First-principles data

Zr4V4Sn3Ge (I4mm, no. 107) | r²SCAN | longitudinal sound speed in the polycrystalline material 5.006 km s⁻¹ | transverse sound velocity v_t of the polycrystalline aggregate 2.261 km s⁻¹ | Debye temperature derived from elastic moduli 284.9 K
Sc3CuO (Pm-3m, no. 221) | SevenNet-l3i5 (machine-learned potential) | longitudinal sound speed in the polycrystalline material 5.736 km s⁻¹ | transverse sound velocity v_t of the polycrystalline aggregate 3.089 km s⁻¹ | Debye temperature derived from elastic moduli 406.1 K
CuAgGe2N2O2 (Pm, no. 6) | PBEsol | longitudinal sound speed in the polycrystalline material 4.799 km s⁻¹ | transverse sound velocity v_t of the polycrystalline aggregate 2.761 km s⁻¹ | Debye temperature derived from elastic moduli 379.7 K
Mg3ZnSi2 (Pn-3m) | HSE06 | longitudinal sound speed in the polycrystalline material 6.649 km s⁻¹ | transverse sound velocity v_t of the polycrystalline aggregate 4.014 km s⁻¹ | Debye temperature derived from elastic moduli 484.8 K
Sr2AuSb (P4/mmm) | GAM | longitudinal sound speed in the polycrystalline material 2.951 km s⁻¹ | transverse sound velocity v_t of the polycrystalline aggregate 1.690 km s⁻¹ | Debye temperature derived from elastic moduli 174.2 K
Ba4Tl3InBiAs3 (Cm, no. 8) | PBEsol | longitudinal sound speed in the polycrystalline material 2.895 km s⁻¹ | transverse sound velocity v_t of the polycrystalline aggregate 1.616 km s⁻¹ | Debye temperature derived from elastic moduli 165.2 K
Nb2WMo (Fm-3m, no. 225) | PET-MAD-S 1.6 (machine-learned potential) | longitudinal sound speed in the polycrystalline material 4.485 km s⁻¹ | transverse sound velocity v_t of the polycrystalline aggregate 2.251 km s⁻¹ | Debye temperature derived from elastic moduli 292.5 K
Y3Cu2 (Cmmm, no. 65) | PBEsol | longitudinal sound speed in the polycrystalline material 3.966 km s⁻¹ | transverse sound velocity v_t of the polycrystalline aggregate 1.998 km s⁻¹ | Debye temperature derived from elastic moduli 234.1 K